- monoclinic Hf₃ZrTa₂W₂Si₄ (No. 6): TM (remark: doubtful: it includes the strain energy of another functional's geometry) energy of mixing from Hf2TaWSi2 and Zr2TaWSi2 in the Pmn21 structure 0.400 meV/atom